r²SCAN shifted to the HSE06 gap + spin-orbit coupling gives tetragonal AgI in P4/nmm a theoretical absorption onset energy minus bandgap of 0.14 eV, a direct absorption onset at α = 10 μm⁻¹ of 3.64 eV, an optical absorption coefficient for vertical transitions at a wavelength of 589 nm of 0.00 per μm and a theoretical maximum power conversion efficiency of a 0.5 μm thick solar cell from direct absorption of 16.4 %.